Simulation summary

r2SCAN+U+rVV10 gives the manganese vanadium oxide Mn2VO9 [P2_1, no. 4] a mean Bader charge (Mn) of 2.09 e, a mean Bader charge (V) of 2.32 e and a mean Bader charge (O) of -0.72 e.

r2SCAN+U gives CuMg(SO4)2 [P2_1/c, no. 14] a mean Bader charge (Cu) of 1.36 e, a mean Bader charge (Mg) of 1.79 e, a mean Bader charge (S) of 4.12 e and a mean Bader charge (O) of -1.42 e.

r2SCAN+U gives the sodium scandium molybdenum oxide Na2ScMoO4 [P2/m, no. 10] a mean Bader charge (Na) of 0.87 e, a mean Bader charge (Sc) of 2.05 e, a mean Bader charge (Mo) of 1.86 e and a mean Bader charge (O) of -1.41 e.

r²SCAN predicts that RaGeO3 [P2_12_12_1, no. 19] has a mean Bader charge (Ra) of 1.69 e, a mean Bader charge (Ge) of 2.40 e and a mean Bader charge (O) of -1.36 e.